Simulation summary

Formula & Case & Method & Remark & Gibbs free energy change from the separated reactants to the product complex at 25 °C [kJ/mol] \\
\hline
aqueous cleavage of the Si-N bond of SiCl(OH)2-NHSiH3 (a cluster model of nitride with leftover Cl) by water (helped by H3PO4) & associative attack at 1 molar etchant, with 3 more water molecules included explicitly & ωB97M-V/C-PCM//B3LYP-D4 & this method missed its lab check & -20.1 \\
the aqueous cleavage of the Si-O bond of Si(OSiH3)F2-OSiH3 (a cluster model of SiO2) by water (helped by H2SO4) & 3 further explicit waters, etchant at 1 mol/L, its parts already together, associative path & PBE0-D3(BJ)/SMD//B3LYP-D4 & this method missed its lab check & 45.8 \\